Crystal & Functional & Remark & Result \\
\hline
cubic TaN(100) on top of L12 CuAu$_3$(100) & r2SCAN+rVV10 & - & work of separation 2.41 J/m²; shortest distance across 2.09 Å; contact potential -1.83 eV \\
cubic MgPd(100) on top of cubic Lu$_2$Ti$_2$O$_7$(100) & r2SCAN+rVV10 & this method failed a lab check: work of separation & work of separation 1.41 J/m² \\